DFT results

We ran optB88-vdW//rev-vdW-DF2 on CCN* → CN* + C* on Al/Ni-terminated NiAl(110) (remark: the same calculation in rev-vdW-DF2 missed its lab check) and found that its activation energy (E_a) relative to the adsorbed reactant state is 1.37 eV.
We ran r2SCAN+rVV10 on the reaction [CO2]H* + RuO4 → [CO2]ORuO2(OH)* at a full inhibitor layer of HCOOH (bound by HCOOH → CHO2* + ½ H2; 7.6 per nm²) on Ru (0001), bare (1.57 nm² cell) (remark: not checked against measurements) and found that its apparent activation energy relative to the separated reactants is -0.51 eV, its activation barrier from the adsorbed state is 1.06 eV and its final-state energy with products adsorbed, relative to reactants at infinite separation is -2.25 eV.
When [Sn(NO₃)(H₂O)₃]⁺(aq) (roughly square pyramidal, singlet, ligand bound by 2 O; ligand, in any protonation state: nitrate) is calculated with ωB97M-V/SMD//B3LYP-D4 with no outer waters, the q_IAO(Sn) is 1.25 e, the IAO fragment charge of the NO₃ ligand is -0.72 e, the mean IAO charge of the aqua ligands is 0.16 e and the maximum hydrogen IAO charge is 0.441 e.
When C migration by the interstitial mechanism in Nb [Im-3m] is calculated with r2SCAN+rVV10 on rescaled r2SCAN geometries (remark: the same calculation in r2SCAN missed its lab check on diffusivities), the migration energy for three-dimensional diffusion excluding zero-point energy is 1.39 eV and the energy barrier to diffusion in 3D with zero-point vibrational energy from r2SCAN is 1.36 eV.
We ran r2SCAN on PBEsol geometries on randomly placed O atoms on N sites in W2N [I41/amd] (3.1 per 100 lattice sites, or 9% of the N sites) and found that its approximate percentage of the projected density of states at E_F on W atoms is 94 %, its approximate percentage of the projected density of states at E_F on N atoms is 6 % and its approximate percentage of the projected density of states at E_F on O atoms is 1 %.
When the (111) coherent twin boundary in cubic C [Fd3̄m] (under 3% compressive strain along the plane's normal, counting the work against that constant stress) is calculated with PBEsol on r2SCAN geometries (remark: not checked against measurements), the planar fault energy is 222 mJ/m².
When lithium interstitial at the 30° Shockley partial in cubic Ge [Fd3̄m] (Burgers vector 1/6⟨112⟩, line along ⟨110⟩, glide plane (111), core structure: glide set, with its core atoms paired along the line, one defect per 16.1 Å of line) is calculated with HSE06 on r2SCAN geometries (remark: the same calculation in r2SCAN missed its lab check in Si; an electronic state is unsure), the binding energy to the dislocation (positive = attractive) at a Fermi level 0.11 eV above the VBM is 0.34 eV and the binding energy to the dislocation (positive = attractive) at a Fermi level 0.61 eV above the VBM is 0.34 eV.
We ran r2SCAN on diffusion of interstitial Mg in sinoite (Si₂N₂O) (path: the lowest for long-range travel along one line, charge +2) (remark: not checked against measurements) and found that its barrier height for migration is 0.62 eV, its activation volume for migration (positive when the barrier increases with pressure) is 10.4 Å^3, its ∂E_m/∂ε_biax in the (001) plane, tensile strain positive is -129 meV/% and its change in migration barrier per unit tensile strain, uniaxial stress along [100] is 28 meV/%.
When C_O in α-quartz SiO₂ (charge 0, spin 1, about C1 symmetry, nucleus: Si with 3 O at 1.61 to 1.62 Å and 1 C at 1.79 Å, 1.79 Å from the atom with the most spin, the higher in isotropic coupling's size of 2 such) is calculated with DD-PBE0 on HSE06 geometries (remark: the isotropic part lacks core polarization), the ²⁹Si isotropic hf coupling (A_xx + A_yy + A_zz)/3 is 34.8 MHz and the ²⁹Si anisotropic HFCC A_aniso (A∥ = A_iso + 2A_aniso) is 1.92 MHz.
When a Si atom (bonded to 2 H and 2 I, and to N of the surface) of intact adsorbed SiH2I2 on NH₂/NH-terminated β-Si₃N₄(0001) with 6.0 NH₂ nm⁻² and 6.0 NH nm⁻² (coverage 0.67 per nm²) is calculated with PBEsol ΔSCF on r2SCAN+rVV10 geometries (remark: not checked against measurements), the ΔBE(Si 2p3/2) vs. Si bonded to 2 H and 2 I in SiH₂I₂(g) is -2.85 eV.
We ran HSE06 on r2SCAN geometries on a Zn atom (neighbours O at 1.94, 1.97, 2.09 and 2.49 Å; nearest metal In at 2.92 Å; 2.02 Å from the defect) at an O vacancy (charge +1; the missing O was bonded to 1 In, 1 Ga and 1 Zn; nearest metals Ga at 1.7 Å, Zn at 2.0 Å, In at 2.5 Å, Ga at 3.1 Å and In at 3.5 Å) in amorphous In-Ga-Zn-O (In:Ga:Zn = 1:3:2) (remark: not checked against measurements; a learned potential made the glass; the isotropic part lacks core polarization; this form is never the stable one in HSE06) and found that its ⁶⁷Zn Fermi contact coupling constant is 98.0 MHz, its principal ⁶⁷Zn hyperfine coupling constant of smallest magnitude is 90.0 MHz, its principal value of A(⁶⁷Zn) with the second-largest magnitude is 93.0 MHz and its ⁶⁷Zn hyperfine coupling A_zz (largest-magnitude principal value) is 113 MHz.
When an F atom (bonded to Al and Ru of the surface) of reacted MoF6 (split into F5Mo (on Al and Ru) and F (on Al and Ru)) on bare RuAl(110) (coverage 1.00 per nm²) is calculated with r2SCAN ΔSCF on r2SCAN+rVV10 geometries (remark: its lab check passed, but had no case like this; other products may be lower), the BE(F 1s) relative to the Fermi edge with single-line experimental calibration is 684.23 eV.
We ran r2SCAN on fcc Ag symmetric tilt Σ5 (210)/[001] GB with Ga solute (most stable interstitial site, one solute atom per 0.75 nm²) (remark: this method missed its lab check) and found that its solute segregation energy, referenced to a substitutional site in bulk Ag (negative values favour segregation) is -0.10 eV.
When an ordered monolayer of the thiol C8H18S (R-SH → RS* + ½ H2, R = octyl) on bare (110)-oriented molybdenum surface (3.58 molecules per nm², 1 per cell) is calculated with r2SCAN+rVV10 on rev-vdW-DF2 geometries (remark: not checked against measurements), the monolayer formation energy per molecule from the uncoated substrate and the vapor (negative values favorable) is -3.30 eV and the bare-surface work function Φ_0 is 4.76 eV.
We ran r2SCAN on interstitial H next to interstitial N in 4H-SiC [P63mc] (4H polytype, charge 0, Cs symmetry, atom: the defect's N, with 1 C and 2 Si as neighbours) and found that its ω_E (stiffest axis, all other atoms clamped) is 1071 cm⁻¹, its single-atom vibrational frequency along the axis of intermediate stiffness with all other atoms frozen is 906 cm⁻¹ and its ν̃_E (softest axis, all other atoms fixed) is 330 cm⁻¹.
When H interstitial in amorphous In-Ga-Zn-O (In:Ga:Zn = 3:2:1) is calculated with HSE06 (relaxed in HSE06) (remark: a learned potential made the glass; not checked against measurements; the RPA puts such levels lower in energy), the standard deviation σ over samples of the transition energy level ε(+1/-1), based on the energetically preferred site of each charge state, with q = -1 limited to hydride geometries is 0.14 eV.